## ThNBr [P4/nmm]
r²SCAN+rVV10 results
bulk modulus: 60 GPa

## monoclinic BeGeAsP [Cc, no. 9]
HSE06 with spin-orbit coupling where it matters, at 300 K results
density-of-states mass of the holes in HSE06: 0.39 mₑ